According to RPBE//r2SCAN+rVV10, the etch step (*O)3SiF + H(g) → (*O)2SiHF + *O• (H• breaking the Si-O back bond, from the Si side) on F/α-cristobalite SiO2(101) at a coverage of 4.9 nm⁻² (1.63 nm² cell) (remark: not checked against measurements) has an E_ads of the reactant (negative if bound) of 0.07 eV and a reaction energy from separated reactants to product of 1.61 eV.
At the HSE06-D3(BJ)//r2SCAN+rVV10 level, the etch step (*Si)(*SiH)2SiH + HBr(g) → (*Si)(*SiH)SiHBr + *SiH2 (HBr breaking the Si-Si chain bond) on H-terminated Si(110) (one H per surface Si atom) (1.25 nm² cell) (remark: not checked against measurements) shows an E_ads of the reactant (negative if bound) of -0.20 eV and a reaction energy from separated reactants to product of 0.01 eV.
According to HSE06-D3(BJ)//r2SCAN+rVV10, the reaction SiH4(g) + Cl* → H* + SiH3Cl(g) (exchange with a surface group; the two bonds swap partners) at a surface Ge atom next to Ge on chlorine-covered silicon (001) 2×1 surface (2.36 nm² cell) (remark: not checked against measurements) has a reactant adsorption energy (negative if bound) of -0.18 eV.
According to RPBE//r2SCAN+rVV10, the reaction N-H* + Hf(NEt2)4 → N-Hf(NEt2)3* + HNEt2 (first ligand exchange) on β-Si3N4(0001) bearing 6.0 NH2 groups and 6.0 NH groups per nm² (1.50 nm² cell) (remark: not checked against measurements) has a reactant adsorption energy (negative if bound) of 0.78 eV, a net reaction energy including product desorption, from separated reactants to separated products of 0.70 eV, an E(separated products, best site found) − E(separated reactants) of 1.05 eV and an E_rxn with the gaseous product still adsorbed, relative to the separated reactants of 2.85 eV.
According to r2SCAN+rVV10, the ligand transfer F* + SiCl3(CH3) → Cl* + SiFCl2(CH3), which hands Cl to a top Hf atom (originally bonded to 5 F and 3 O) on F-terminated m-HfO2(-111) (18.3 F nm⁻²) (1.31 nm² cell) (remark: not checked against measurements; the starting site has a lower form; the surface is metastable, as it has a lower form) has a reactant adsorption energy before reaction (negative means binding) of -0.49 eV, an energy change from the separated reactants to the products as adsorbed, desorption not included of -0.27 eV and a reaction energy ΔE = E(separated products) − E(separated reactants), lowest-energy surface structure found of -0.09 eV.
According to ωB97M-V//r2SCAN+rVV10, the etch step *AsH + HF(g) → F (on 1 Ga) + *AsH-H (HF splitting its H-F bond) on GaAs(110), with one OH on each top Ga and one H on each top As (1.35 nm² cell) (remark: not checked against measurements; the surface is metastable, as it has a lower form) has a reactant adsorption energy before reaction (negative means binding) of -0.80 eV and a reaction energy from the separated reactants to the product of 0.05 eV.
At the r2SCAN+rVV10 level, the etch step (*Ge)3GeH + H2(g) → (*Ge)2GeH2 + *GeH (H2 breaking the Ge-Ge back bond) on H-terminated Ge(111) (one H per surface Ge atom) (1.25 nm² cell) (remark: not checked against measurements) shows an E_ads of the reactant (negative if bound) of -0.02 eV and a reaction energy from separated reactants to product of 1.07 eV.